Pb3Sn2CdS6 (#12)
functional: HSE06
calculated band gap: 0.59 eV